Computed values

crystal, system, method, remark, enthalpy relative to the separated reactants at 298 K [kJ mol⁻¹]
the product complex of the gas-phase ligand exchange Al(CH3CH(CH3)O)(CH3)2 + Si2H6 → AlH(CH3)2 + CH3CH(CH3)OSiH2SiH3, singlet, PBE0-D3(BJ)//ωB97X-D3(BJ), not checked against measurements, -32.6
product complex (PC) for the abstraction MoCl4(g) + CH3(g) → MoCl3(g) + CH3Cl(g), on the quartet potential energy surface, r2SCAN-D4//ωB97X-D3(BJ), not checked against measurements, -11.3